BEEF-vdW run on Hf2STe3 (Pm) finished: electronic DOS in a window of about ±0.4 eV centered on the Fermi energy = 0.210 states/eV per atom
r²SCAN run on AuSn3Sb (P21/c, #14) finished: shortest interatomic distance = 2.714 Å